1. half-Heusler ZnNiSb, Sn in dilute solid solution: DFT-r2SCAN (remark: it replaces Sb; with a chemical potential of -0.22 eV for the replaced atom) enthalpy of solution from the pure element 0.00 eV
2. rhombohedral IrF3 (iridium fluoride) in R-3c, #167, Li_i: r2SCAN with HSE06 band edges (remark: further charges may be stable) trap level Et − Ev (+1/0) 2.13 eV, trap depth Ec − Et (+1/0) 1.09 eV
3. chalcopyrite SnZnN2, N_i: r2SCAN with HSE06 band edges (remark: further charges may be stable) zero-phonon transition energy for hole capture by the q = +1 defect 0.76 eV, structural relaxation energy after a defect of charge +1 captures a hole 0.53 eV, average vibrational quantum for hole capture by a center of charge +1 104 meV, lower bound on the HR factor for hole capture at charge +1 5.1, classical nonradiative hole-trapping barrier (defect charge +1 before capture) 0.02 eV
4. tetragonal BaIr2P2 (barium iridium phosphide) in I4/mmm, #139, (1 0 1) surface, P-terminated, with Ir beneath: DFT-r2SCAN outward displacement of the outermost P atoms relative to the slab centre 0.12 Å
5. Sr3Cu2Fe2O5S2 in I4/mmm, (001) surface, ending in half a plane of Cu over S, from the bulk band edges: DFT-r2SCAN valence band maximum below the vacuum level 5.02 eV
6. tetragonal AgMg2InS4 (silver magnesium indium sulfide) in I-42m, #121, Al_Mg: r2SCAN with HSE06 band edges (remark: further charges may be stable) number of singly occupied orbitals in the +1 charge state 0.00, number of singly occupied orbitals in the 0 charge state 1
7. rhombohedral ordered Hg0.8Zn0.2Te (11-20) surface in R3m, #160, Hg4ZnTe5-terminated, with Hg4ZnTe5 beneath: r2SCAN+rVV10 half the trace of the surface stress tensor (tensile positive) 0.4 N/m
8. monoclinic Rb2SrThS4 (rubidium strontium thorium sulfide) in P2/m, #10, Li_Sr, growth conditions giving the lowest defect formation energy: r2SCAN+rVV10 with HSE06 band edges defect formation enthalpy with the Fermi energy at midgap 0.77 eV
9. trirutile-type NiSb2O6 (0 0 1) surface, terminated by a half layer of NiO2, with SbO2 beneath, from the bulk band edges: r2SCAN+U valence band maximum below the vacuum level 7.30 eV
10. rhombohedral CuCoO3 (copper cobalt oxide) in R-3, #148, (0001) surface, Cu-terminated, with 3 O beneath, from the bulk band edges: DFT-HSE06 valence band maximum below the vacuum level 6.79 eV
11. tetragonal Nb5Ge3 (1 0 0) surface, Nb-terminated, with Ge beneath: DFT-r2SCAN γ_surf 2.33 J/m2
12. Pb(OH)Cl in C2/m, N on O's site: r2SCAN+rVV10 with HSE06 band edges zero-phonon line for electron capture in charge state 0 2.65 eV, relaxation energy for electron capture in charge state 0 0.74 eV, average phonon energy for electron capture in charge state 0 34 meV, lower limit of the Huang-Rhys parameter for electron capture at q = 0 21.9, classical energy barrier to non-radiative electron capture by the defect in charge state 0 1.23 eV, peak emission energy Eem for electron capture at charge 0 (if radiative) 1.91 eV